DFT results

crystal & space group & system & theory & result \\
\hline
monoclinic Ta$_{3}$YO$_{9}$ & #11 & - & r²SCAN & hole polaron level depth (ε$_{pol}$ − E$_{VBM}$) 2.37 eV; stabilisation energy of the self-trapped hole relative to the delocalised hole 1.018 eV \\
Ca2CdAs2 & Cm & (010) surface & RPBE & OH adsorption energy (RPBE) -1.89 eV \\